Calculated properties

| compound | case | theory | remark | result |
|---|---|---|---|---|
| amorphous Nb2O5 network | one H2 molecule, bottleneck geometry for a single cell: centre to nearest atom of the empty glass 2.12 Å, ring composition 5 Nb and 5 O, shortest guest–glass separation H···O 2.22 Å | transition-state theory on r2SCAN+rVV10 | not checked against measurements; a learned potential made the glass; uncertain by an order of magnitude or more; a real film may be far more permeable | decimal logarithm of the permeability P (mol m⁻¹ s⁻¹ Pa⁻¹) of that simulation cell in the dilute-gas limit at 25 °C -23.6; decimal logarithm of the permeability P (mol m⁻¹ s⁻¹ Pa⁻¹) of that simulation cell in the dilute-gas limit at 200 °C -19.8; decimal logarithm of the permeability P (mol m⁻¹ s⁻¹ Pa⁻¹) of that simulation cell in the dilute-gas limit at 400 °C -17.8 |
| N2 molecule at an interstitial site in amorphous InGaZnO with an In:Ga:Zn ratio of 1:4:1 | averaged over sites adjacent to voids, EF at the CBM, relative to N2 gas | DD-PBE0 | a learned potential made the glass; not checked against measurements; without dispersion | charged-state formation energy (q = 0) 1.41 eV |